Compound  Space group  Case  Functional  Remark  Result  observed
tetragonal BaCu2O5Y  P4/mmm, no. 123  substitutional lithium on the copper site, site fraction 1/8  GGA-PBEsol  doubtful: it includes the strain energy of another functional's geometry  energy of substitution -1.65 eV  -
triclinic KLi6NaO8Pb2  P1, no. 1  -  r²SCAN+rVV10  -  electron effective mass 0.46 mₑ  -
InGaPAs  R3m  (11-20) surface, 10.4 Å film  HSE06@PBE  -  electron affinity χ 3.87 eV  -
WC-type CMo  -  -  WC  -  calculated bandgap 0.00 eV  CMo (phase not stated): band gap = 0 eV (a metal, no gap)
cubic Mo2TaW  Fm-3m, no. 225  substitutional iron on the molybdenum site, site fraction 1/16  LAK  doubtful: it includes the strain energy of another functional's geometry  energy of substitution 1.37 eV  -
orthorhombic CoNiSi2  Pmc21, no. 26  substitutional arsenic on the silicon site (next to 4 Co, 2 Ni and 2 Si), site fraction 1/16  r²SCAN  -  energy of substitution 0.54 eV  -
monoclinic Al3Ga4Sb7  Cm, no. 8  substitutional arsenic on the antimony site (site 1 of 7), site fraction 1/21  r²SCAN  -  a-axis length 18.87 angstrom; lattice constant b 4.338 angstrom; c-axis length 10.60 angstrom; mean dopant–neighbour distance over the 4 closest atoms 2.507 angstrom; relative change in volume per atom -1.197 %  -
monoclinic HfPtS4  P2/m, no. 10  -  HSE06@PBE  -  calculated bandgap 1.29 eV  -
rhombohedral CoNi  R-3m, no. 166  -  AM05  -  total magnetic moment per atom 1.12 Bohr magnetons per atom  Co0.5Ni0.5 (alloy, fcc, Fm-3m): saturation moment per atom = 1.173 μB (298 K)
tetragonal AgAl10CuNb2Ta2  I4/mmm, no. 139  neutral antisite aluminum on the niobium sublattice, supercell size: 32 atoms  GGA-PBE  -  DOS near EF (about ±0.4 eV) 0.407 states/eV per atom  -
CaPbMo2O8  I-4  Cl substituting for O (site 1 of 2), 12.5% Cl  r²SCAN  -  M_tot per cell 1 μ_B  -
pyrite-type RuTe2  -  neutral ruthenium-site vacancy, supercell size: 24 atoms  LDA  -  M_tot per cell 0.001 μ_B; largest atomic spin magnetic moment 0.000 μ_B  -
HfZrO4  Pban  In substituting for Hf, 1 in 4  MACE-MPA-0+D3(BJ) (machine-learned potential)  -  energy of substitution 7.69 eV  -
hexagonal AlBNP  P-6m2, no. 187  substitutional oxygen on the nitrogen site, site fraction 1/12  MACE-MPA-0 (machine-learned potential)  doubtful: it includes the strain energy of another functional's geometry  energy of substitution -3.13 eV  -
LiCuIn2Se4  I-4  neutral Cu vacancy, 32-atom cell  GGA-PBEsol  -  average outward relaxation of the first-neighbor shell around the defect -0.134 angstrom; maximum host-atom displacement 0.152 angstrom  -
TiGeO4  Cmmm  neutral Ge vacancy, 24-atom cell, from the pure elements  SevenNet-l3i5 (machine-learned potential)  -  formation enthalpy 10.25 eV  -